isolated neutral Be–Si atom pair, lowest-energy state found, with respect to the isolated atoms by scalar-relativistic r²SCAN (remark: not checked against measurements) → V(r = 0.05 Å) 11510.9 eV, V(r = 0.07 Å) 7362.5 eV, V(r = 0.1 Å) 4394.2 eV, V(r = 0.125 Å) 3090.8 eV, V(r = 0.15 Å) 2280.2 eV, V(r = 0.2 Å) 1381.0 eV
isolated neutral C–Br atom pair, lowest-energy state found, with respect to the isolated atoms by scalar-relativistic ωB97M-V (remark: not checked against measurements) → V(r = 0.4 Å) 876.2 eV, V(r = 0.45 Å) 630.2 eV, V(r = 0.5 Å) 464.2 eV, V(r = 0.6 Å) 268.8 eV, V(r = 0.7 Å) 166.0 eV, V(r = 0.8 Å) 104.0 eV
isolated neutral O–Ir atom pair, lowest-energy state found, with respect to the isolated atoms by scalar-relativistic MP2 (remark: not checked against measurements) → V(r = 0.2 Å) 9600.1 eV, V(r = 0.25 Å) 5913.6 eV, V(r = 0.3 Å) 3832.9 eV, V(r = 0.35 Å) 2554.3 eV, V(r = 0.4 Å) 1764.1 eV, V(r = 0.45 Å) 1257.3 eV
isolated neutral Na–Sb atom pair, lowest-energy state found, with respect to the isolated atoms by scalar-relativistic ωB97M-V (remark: not checked against measurements) → V(r = 0.5 Å) 1081.9 eV, V(r = 0.6 Å) 621.9 eV, V(r = 0.7 Å) 384.9 eV, V(r = 0.8 Å) 247.5 eV, V(r = 0.9 Å) 155.9 eV, V(r = 1 Å) 98.13 eV
isolated neutral Zn–Tl atom pair, lowest-energy state found, with respect to the isolated atoms by scalar-relativistic r²SCAN (remark: not checked against measurements; lacks spin-orbit coupling, which matters here) → V(r = 1.1 Å) 129.6 eV, V(r = 1.2 Å) 82.45 eV, V(r = 1.3 Å) 52.95 eV, V(r = 1.4 Å) 34.36 eV, V(r = 1.5 Å) 22.36 eV, V(r = 1.6 Å) 14.47 eV
isolated neutral Ca–Pt atom pair, lowest-energy state found, with respect to the isolated atoms by scalar-relativistic ωB97M-V (remark: not checked against measurements) → V(r = 0.7 Å) 674.5 eV, V(r = 0.8 Å) 394.2 eV, V(r = 0.9 Å) 236.0 eV
an isolated pair of neutral Zn and Os atoms, lowest electronic state found, relative to the separate atoms by scalar-relativistic r²SCAN (remark: not checked against measurements) → V(r = 0.8 Å) 446.1 eV, V(r = 0.9 Å) 266.8 eV
isolated neutral N–Os atom pair, lowest-energy state found, with respect to the isolated atoms by scalar-relativistic PBE0 (remark: not checked against measurements) → V(r = 0.5 Å) 794.6 eV, V(r = 0.6 Å) 435.8 eV, V(r = 0.7 Å) 240.7 eV
an isolated pair of neutral Te and Xe atoms, lowest electronic state found, relative to the separate atoms by scalar-relativistic PBE0 (remark: not checked against measurements) → V(r = 2.4 Å) 1.749 eV, V(r = 2.6 Å) 0.970 eV, V(r = 2.8 Å) 0.762 eV, V(r = 3 Å) 0.454 eV, V(r = 3.25 Å) 0.174 eV, V(r = 3.5 Å) 0.056 eV
isolated neutral Rb–Ba atom pair, lowest-energy state found, with respect to the isolated atoms by scalar-relativistic MP2 (remark: not checked against measurements) → V(r = 2.8 Å) 2.071 eV, V(r = 3 Å) 1.575 eV, V(r = 3.25 Å) 1.093 eV, V(r = 3.5 Å) 0.655 eV, V(r = 3.75 Å) 0.353 eV, V(r = 4 Å) 0.175 eV
isolated neutral Cr–Zn atom pair, lowest-energy state found, with respect to the isolated atoms by scalar-relativistic LDA (remark: not checked against measurements) → V(r = 0.25 Å) 7760.9 eV, V(r = 0.3 Å) 5017.5 eV, V(r = 0.35 Å) 3428.6 eV, V(r = 0.4 Å) 2432.1 eV, V(r = 0.45 Å) 1681.6 eV, V(r = 0.5 Å) 1180.3 eV
isolated neutral In–Sn atom pair, lowest-energy state found, with respect to the isolated atoms by scalar-relativistic r²SCAN (remark: not checked against measurements) → V(r = 2.4 Å) -1.445 eV